DFT results

With rev-vdW-DF2, we obtain for CH3COH(a) → CH3CO(a) + H(a) on the Rh(111) facet (remark: not checked against measurements) an energy change of the surface reaction, each species adsorbed on its own of -0.59 eV.

With optB88-vdW//rev-vdW-DF2, we obtain for CpTiCl3* + AlH3* → CpTiCl2* + AlH3Cl* on the Al-terminated γ-TiAl(110) surface (remark: this method puts whole depositions too far uphill; a bond is so stretched that an adsorbate may be little more than its pieces) an energy change of the surface reaction, each species adsorbed on its own of -1.36 eV.

Calculations on the surface reaction Mo(NH2)F5(ads) → Mo(HF)(NH)F4(ads) on Mo/N-terminated β-Mo2N(001) with r²SCAN+rVV10//rev-vdW-DF2 (remark: this method puts whole depositions too far uphill; may include the slab's own magnetism; a bond is so stretched that an adsorbate may be little more than its pieces) yield an energy change of the surface reaction, each species adsorbed on its own of 1.53 eV.

With HSE06-D3(BJ)//r²SCAN+rVV10, we obtain for the reaction GeH3* → GeH2* + H* (decomposition of an adsorbed fragment; the group's H moves to a surface Si atom that is three or more bonds from its site, and its Ge atom bonds to a surface Si atom that is bonded to its site) at the two atoms of one dimer (Si-GeH3 and Si-H) on otherwise clean Si(001)-2x1 strained in plane by −1.5% (2.29 nm² surface cell) (remark: not checked against measurements; a bare dimer is flat rather than buckled in some state; its electronic state is in doubt; other bonds change too; the path was followed in a higher electronic state) a reaction energy (ΔE_rxn) of 0.00 eV.

Calculations on the reaction APTES → C9H22NO3Si* + H* (by C-H scission; APTES = (3-aminopropyl)triethoxysilane) on clean (0001) surface of ruthenium (1.01 nm² supercell) with r²SCAN+rVV10 (remark: not checked against measurements) yield an energy of the adsorbed products relative to the separated reactants, with surface annealing of -3.30 eV.

With optB88-vdW//rev-vdW-DF2, we obtain for the reaction NiCp2* + O* → Ni(cyclo[CCHCHCHCH])(Cp)* + OH* on Ni(111) (remark: this method puts whole depositions too far uphill) an energy change of the surface reaction, each species adsorbed on its own of -1.64 eV.

Calculations on the reaction Mo(cht)(CO)3 → C10H7MoO3* + H* (by C-H scission; Mo(cht)(CO)3 = tricarbonyl(cycloheptatriene)molybdenum) at a full inhibitor layer of acetic acid (bound by AcOH → C2H3O2* + ½ H2; 7.4 per nm²), less one molecule per cell, on clean (110) surface of tungsten (1.48 nm² supercell) with optB88-vdW//r²SCAN+rVV10 (remark: not checked against measurements; a product has no bond to the surface, and might desorb) yield an E(adsorbed products) − E(separated reactants) of 0.09 eV.

With optB88-vdW//rev-vdW-DF2, we obtain for Mo(OH)(ads) + H(ads) → Mo(ads) + H2O(ads) on Si-terminated tetragonal MoSi2(112) (remark: this method puts whole depositions too far uphill) an energy change of the surface reaction, each species adsorbed on its own of 1.68 eV.

With PBE0-D3(BJ) on r²SCAN+rVV10 geometries, we obtain for the reaction Si-O + H2O → Si-OH + H-O of one molecule with one Si-O bond in porous organosilicate glass (SiCOH) with two methyl groups to three Si (modelled as Si27C18O45H54) (at one 1.61 Å bond picked for a low transition state, with the attacked Si bonded to 4 O, and the leaving O to 2 Si at an angle of 133° to the bond) (remark: the same calculation in r2SCAN+rVV10 missed its lab check on reaction energies; the glass is a bond-switching model) a reaction energy ΔE referenced to the isolated molecule and the bare glass, negative if favorable of -0.16 eV.

Calculations on transfer of the cyclo-C(CH2CH2)CHCHCHCH ligand from the Mo adatom of Mo(cyclo-C(CH2CH2)CHCHCHCH)* to the Mo(110) surface with r²SCAN+rVV10//rev-vdW-DF2 (remark: this method puts whole depositions too far uphill) yield an energy change of the surface reaction, each species adsorbed on its own of -0.10 eV.

Calculations on the reaction Ti(CH3NCH2)(N(CH3)2)* → Ti(N(CH3)2)* + CH3NCH2* on Al-terminated Al3Ti(110) with RPBE//rev-vdW-DF2 (remark: this method puts whole depositions too far uphill; the program warned about an electronic state) yield an energy change of the surface reaction, each species adsorbed on its own of 1.38 eV.

Calculations on AlHCl(a) → AlH(a) + Cl(a) on the Co(0001) facet with rev-vdW-DF2 (remark: this method puts whole depositions too far uphill) yield an energy change of the surface reaction, each species adsorbed on its own of -0.28 eV.

With RPBE//rev-vdW-DF2, we obtain for CH3CCHC* → CH2CCHC* + H* on Al/Ir-terminated IrAl(110) (remark: not checked against measurements) an energy change of the surface reaction, each species adsorbed on its own of 0.20 eV.

Calculations on the reaction O-H* + Si(nPr)(OMe)3 → O-Si(nPr)(OMe)2* + MeOH (Si(nPr)(OMe)3 = trimethoxy(propyl)silane) on amorphous WO3 surface bearing 4.1 OH groups per square nanometer, a model of the native oxide on W metal (1.46 nm² supercell) with ωB97M-V//r²SCAN+rVV10 (remark: not checked against measurements; one patch of a glass that a learned potential made) yield an E(adsorbed products) − E(separated reactants) of -1.67 eV, a reaction energy from the separated reactants to the separated products of -0.85 eV, an overall reaction energy, separated reactants to separated products (annealed surface) of -1.00 eV and an energy of desorption of the volatile product of 0.82 eV.

Calculations on the SiCH2CHCH2* → CH2CHCH2* + Si* step on the Ni-terminated δ-Ni2Si(100) slab (axes b < a < c) with optB88-vdW//rev-vdW-DF2 (remark: not checked against measurements; the surface itself rearranges) yield an energy change of the surface reaction, each species adsorbed on its own of 0.11 eV.

Calculations on SiCl3* + SiCl2* formation from SiCl2SiCl3* on the (210) plane of TiSi with a terminating Si layer (unit cell edges b < c < a) with optB88-vdW//rev-vdW-DF2 (remark: not checked against measurements) yield an energy change of the surface reaction, each species adsorbed on its own of -0.50 eV.

Calculations on the elementary step TaNCl4* → TaCl4* + N* over the nitrogen-terminated (10-11) facet of ε-phase TaN with r²SCAN+rVV10//rev-vdW-DF2 (remark: this method puts whole depositions too far uphill) yield an energy change of the surface reaction, each species adsorbed on its own of -1.02 eV.

Calculations on adsorbed Ta(CH3)3Cl2 + adsorbed H → adsorbed Ta(CH3)3Cl + adsorbed HCl on Al-terminated Al3Ta(110) with r²SCAN+rVV10//rev-vdW-DF2 (remark: this method puts whole depositions too far uphill; an adsorbed state has a lower form, perhaps behind a barrier) yield an energy change of the surface reaction, each species adsorbed on its own of -0.51 eV.

Calculations on the reaction [C2H3O2]* + HfCpCl3 → Cl* + [C2H3O2]Hf(C5H5)Cl2 (HfCpCl3 = trichloro(cyclopentadienyl)hafnium) at a full inhibitor layer of acetic acid (bound by AcOH + OH* → C2H3O2* + H2O; 3.4 per nm²) on amorphous SiO2 surface with an OH density of 4.1 nm⁻² (1.45 nm² supercell) with rev-vdW-DF2//r²SCAN+rVV10 (remark: not checked against measurements; one patch of a glass that a learned potential made; the slab has a lower form) yield an E(adsorbed products) − E(separated reactants) of -0.66 eV and a reaction energy from the separated reactants to the separated products of 0.26 eV.

Calculations on the reaction O-H* + O-HfCl3* → (O)2HfCl2* + HCl (later ligand exchange; following O-H* + HfCl4 → O-HfCl3* + HCl; the grafted Hf is bonded to one O and two OH of the surface) on hydroxylated hexagonal La2O3(0001) at a coverage of 10.0 OH per nm² (1.20 nm² surface cell) with RPBE//r²SCAN+rVV10 (remark: not checked against measurements) yield a ΔE_rxn (separated products) of 1.32 eV, a best-site reaction energy, products separated of 1.18 eV, a surface reaction energy excluding product desorption of 1.24 eV and an energy required to desorb the gaseous product of 0.07 eV.

With optB88-vdW//rev-vdW-DF2, we obtain for the reaction C2H4* → 2 CH2* on Si-terminated IrSi(011) (axes b < a < c) (remark: not checked against measurements) an energy change of the surface reaction, each species adsorbed on its own of 0.39 eV.

With r²SCAN+rVV10//rev-vdW-DF2, we obtain for the reaction Al(Me-amd)(CH3)2* → Al(Me-amd)(CH3)* + CH3* on Al-terminated RuAl(100) (Me-amd: N,N'-dimethylacetamidinate) (remark: this method puts whole depositions too far uphill) an energy change of the surface reaction, each species adsorbed on its own of 0.48 eV.

Calculations on *CoH(PF3)3 → *CoH(PF3)2 + *PF3 on the Si-terminated (111) facet of CoSi2 with RPBE//rev-vdW-DF2 (remark: this method puts whole depositions too far uphill) yield an energy change of the surface reaction, each species adsorbed on its own of -0.91 eV.

Calculations on the ligand transfer O* + SO2Cl2 → O-SO2Cl* + Cl*, which hands Cl to a top Mg atom (originally bonded to 5 O) on pristine MgO(100) surface (1.41 nm² surface cell) with r²SCAN+rVV10 (remark: not checked against measurements; the ligand ends on another atom) yield a reaction energy ΔEr from the isolated reactants to the product of -1.72 eV.